Simulation summary

r2SCAN with HSE06 band edges gives the CoW/a-HfO2 interface (remark: a learned potential made the glass; doubtful) a hole barrier of 3.637 eV.

r2SCAN with hybrid band edges gives the a-Si0.9P0.1O2.05/4H-SiC insulator-semiconductor interface (remark: a learned potential made the glass; this method failed a lab check: barrier for electrons) an electron barrier of 3.389 eV.

r2SCAN with HSE06's opening predicts that SiO2(amorphous)/HfO2(largely crystalline) with a layer of 75% Ag–25% Ti mixed oxide (remark: a learned potential made the glass) has a calculated slab gap of 3.322 eV.

r2SCAN+rVV10 gives a Hf (0001)/CuS2 (100) junction a work of separation of 5.30 J/m², a shortest distance across of 2.41 Å and a contact potential of -0.72 eV.

r2SCAN+rVV10 gives Fddd TiSi2(010) on Pm-3m ScPd3(111) a work of separation of 3.50 J/m², a shortest distance across of 2.31 Å and a contact potential of 0.08 eV.

r2SCAN+rVV10 gives a BeTe (110)/CuAlSe2 (110) junction a work of separation of 1.17 J/m², a shortest distance across of 2.20 Å and an interface dipole of -0.08 eV.

dielectric-dependent PBE0 gives the a-Ho2O3/ML WSe2 insulator-semiconductor interface (remark: a learned potential made the glass; this method failed its lab check; 4f levels left out) a calculated insulator gap of 5.244 eV.

r2SCAN meta-GGA predicts that the RhTl/a-HfSiO4 interface (remark: a learned potential made the glass; this method failed a lab check: effective work function on HfO₂) has an effective work function of 4.112 eV.